Computed values

Compound; Symmetry; Functional; Remark; Result
CHoRh3; Pm-3m; HSE06; -; "intrinsic conductivity per unit relaxation time (σ/τ) at T = 300 K 85 ×10¹⁸ per Ω m s; intrinsic conductivity per unit relaxation time (σ/τ) at T = 600 K 90 ×10¹⁸ per Ω m s; intrinsic conductivity per unit relaxation time (σ/τ) at T = 900 K 100 ×10¹⁸ per Ω m s"
half-Heusler IrSbTi; -; r2SCAN with spin–orbit coupling; The undoped crystal's own electrons and holes change the coefficient by 10 μV/K or more up to 10¹⁹ per cm³ at 900 K, and the second set's often at heavier doping and lower temperature too. Those values hang on the gap, and on giving electrons and holes the same relaxation time. HSE06 gives these bands a gap of 1.59 eV; "intrinsic conductivity per unit relaxation time (σ/τ) at T = 600 K 0.0011 ×10¹⁸ per Ω m s; intrinsic conductivity per unit relaxation time (σ/τ) at T = 900 K 0.044 ×10¹⁸ per Ω m s"
skutterudite As12Os4Th; -; HSE06 with spin–orbit coupling; -; "intrinsic conductivity per unit relaxation time (σ/τ) at T = 600 K 0.016 ×10¹⁸ per Ω m s; intrinsic conductivity per unit relaxation time (σ/τ) at T = 900 K 0.24 ×10¹⁸ per Ω m s"
SbSe3Si; R-3; HSE06 with spin–orbit coupling; -; "intrinsic σ/τ along the a axis at 600 K 0.00075 ×10¹⁸ per Ω m s; intrinsic σ/τ along the a axis at 900 K 0.023 ×10¹⁸ per Ω m s; σ_c/τ (undoped, 600 K) 0.00051 ×10¹⁸ per Ω m s; σ_c/τ (undoped, 900 K) 0.016 ×10¹⁸ per Ω m s"
Ge2SSe; Pmc2_1; HSE06 with spin–orbit coupling; -; intrinsic conductivity per unit relaxation time (σ/τ) at T = 900 K 0.0013 ×10¹⁸ per Ω m s
Ga2GeSe; I-42d; r2SCAN with spin–orbit coupling; The undoped crystal's own electrons and holes change the coefficient by 10 μV/K or more up to 10¹⁸ per cm³ at 900 K, and the second set's often at heavier doping and lower temperature too. Those values hang on the gap, and on giving electrons and holes the same relaxation time. r2SCAN usually makes a gap too narrow. HSE06 gives these bands a gap of 1.14 eV; "intrinsic conductivity per unit relaxation time (σ/τ) at T = 600 K 0.0029 ×10¹⁸ per Ω m s; intrinsic conductivity per unit relaxation time (σ/τ) at T = 900 K 0.063 ×10¹⁸ per Ω m s"
B7Tb3W; Cmcm; r2SCAN with spin–orbit coupling; The undoped crystal's own electrons and holes change the coefficient by 10 μV/K or more up to 10²¹ per cm³ at 300 K, up to 10²¹ at 600 K and up to 10²¹ at 900 K, and the second set's often at heavier doping and lower temperature too. Those values, of which some even have their sign reversed, hang on the overlap, and on giving electrons and holes the same relaxation time. r2SCAN can close a real gap. In the DFT code and without spin-orbit coupling, HSE06 gives these bands no gap; "σ_c/τ (undoped, 300 K) 34 ×10¹⁸ per Ω m s; σ_c/τ (undoped, 600 K) 44 ×10¹⁸ per Ω m s; σ_c/τ (undoped, 900 K) 52 ×10¹⁸ per Ω m s"
BaCaMgSb2; Cmc2_1; HSE06 with spin–orbit coupling; -; "σ_c/τ (undoped, 300 K) 5.6e-06 ×10¹⁸ per Ω m s; σ_c/τ (undoped, 600 K) 0.0070 ×10¹⁸ per Ω m s; σ_c/τ (undoped, 900 K) 0.094 ×10¹⁸ per Ω m s"
As3Ga5S3; Pmm2; HSE06 with spin–orbit coupling; -; "intrinsic σ/τ along the a axis at 900 K 0.00021 ×10¹⁸ per Ω m s; undoped electrical conductivity over relaxation time along the b axis at 900 K 4.8e-05 ×10¹⁸ per Ω m s; σ_c/τ (undoped, 900 K) 8.5e-05 ×10¹⁸ per Ω m s"
Ba5BiO2Sb; P4/mmm; r2SCAN with spin–orbit coupling; The undoped crystal's own electrons and holes change the coefficient by 10 μV/K or more up to 10¹⁸ per cm³ at 600 K and up to 10¹⁹ at 900 K, and the second set's often at heavier doping and lower temperature too. Those values, of which some even have their sign reversed, hang on the gap, and on giving electrons and holes the same relaxation time. r2SCAN usually makes a gap too narrow. HSE06 gives these bands a gap of 0.52 eV; "intrinsic conductivity per unit relaxation time (σ/τ) at T = 300 K 0.0014 ×10¹⁸ per Ω m s; intrinsic conductivity per unit relaxation time (σ/τ) at T = 600 K 0.092 ×10¹⁸ per Ω m s; intrinsic conductivity per unit relaxation time (σ/τ) at T = 900 K 0.50 ×10¹⁸ per Ω m s"
orthorhombic SbZn; Pbca; r2SCAN with spin–orbit coupling; The undoped crystal's own electrons and holes change the coefficient by 10 μV/K or more up to 10¹⁹ per cm³ at 600 K and up to 10¹⁹ at 900 K, and the second set's often at heavier doping and lower temperature too. Those values, of which some even have their sign reversed, hang on the gap, and on giving electrons and holes the same relaxation time. r2SCAN usually makes a gap too narrow. HSE06 gives these bands a gap of 0.57 eV; "intrinsic σ/τ along the a axis at 300 K 0.0035 ×10¹⁸ per Ω m s; intrinsic σ/τ along the a axis at 600 K 0.25 ×10¹⁸ per Ω m s; intrinsic σ/τ along the a axis at 900 K 1.3 ×10¹⁸ per Ω m s; undoped electrical conductivity over relaxation time along the b axis at 300 K 0.0031 ×10¹⁸ per Ω m s; undoped electrical conductivity over relaxation time along the b axis at 600 K 0.23 ×10¹⁸ per Ω m s; undoped electrical conductivity over relaxation time along the b axis at 900 K 1.3 ×10¹⁸ per Ω m s"
SSc4Se5; C2/m; HSE06 with spin–orbit coupling; -; "ratio of electrical conductivity to relaxation time along the highest-conductivity axis at 300 K without doping 0.0012 ×10¹⁸ per Ω m s; ratio of electrical conductivity to relaxation time along the highest-conductivity axis at 600 K without doping 0.16 ×10¹⁸ per Ω m s; ratio of electrical conductivity to relaxation time along the highest-conductivity axis at 900 K without doping 1.0 ×10¹⁸ per Ω m s; undoped electrical conductivity over relaxation time along the second principal axis at 300 K 0.0012 ×10¹⁸ per Ω m s; undoped electrical conductivity over relaxation time along the second principal axis at 600 K 0.15 ×10¹⁸ per Ω m s; undoped electrical conductivity over relaxation time along the second principal axis at 900 K 0.98 ×10¹⁸ per Ω m s"